First-principles data

TiWNb2O8(100) slab in Cmmm, no. 65, 3.4 Å slab by DFT (r2SCAN) → surface energy σ 1.41 J/m2
CsCl-type TlLa(110) slab in Pm-3m, no. 221, 11.1 Å slab by hybrid DFT (HSE06) (remark: doubtful: it includes the strain energy of another functional's geometry) → surface energy σ 0.77 J/m2